Simulation summary

We ran rev-vdW-DF2 on the reaction AlH3Cl* → AlH2Cl* + H* on Al-terminated θ-CuAl2(001) and found that its Al-H distance in the transition state (breaking bond) is 3.73 Å, its magnitude of the transition state's imaginary frequency (rigid slab) is 424 cm-1 and its zero-point correction to the forward barrier is -0.07 eV.
When *AlHI$_{2}$ → *AlI$_{2}$ + *H on the Al/Ni-terminated NiAl(110) facet is calculated with rev-vdW-DF2, the Al-H distance in the transition state (breaking bond) is 2.45 Å, the magnitude of the transition state's imaginary frequency (rigid slab) is 348 cm-1, the net Bader charge on the adsorbate in the transition state is 0.04 e and the zero-point correction to the forward barrier is -0.06 eV.
When AlH$_{3}$(N(CH$_{3}$)$_{3}$)* → AlH$_{2}$(N(CH$_{3}$)$_{3}$)* + H* on Rh(111) is calculated with rev-vdW-DF2 (remark: it probably has a faster way to split), the Al-H distance in the transition state (breaking bond) is 2.38 Å, the magnitude of the transition state's imaginary frequency (rigid slab) is 377 cm-1 and the net Bader charge on the adsorbate in the transition state is 1.27 e.
We ran rev-vdW-DF2 on the reaction AlH2* → AlH* + H* on Cu(111) and found that its Al-H distance in the transition state (breaking bond) is 1.93 Å, its magnitude of the transition state's imaginary frequency (rigid slab) is 265 cm-1, its net Bader charge on the adsorbate in the transition state is 0.63 e and its zero-point correction to the forward barrier is -0.04 eV.
When the reaction AlH(Me-amd)* → Al(Me-amd)* + H* on Co(0001) (Me-amd: N,N'-dimethylacetamidinate) is calculated with rev-vdW-DF2, the Al-H distance in the transition state (breaking bond) is 2.13 Å, the magnitude of the transition state's imaginary frequency (rigid slab) is 475 cm-1, the net Bader charge on the adsorbate in the transition state is 0.76 e and the zero-point correction to the forward barrier is -0.02 eV.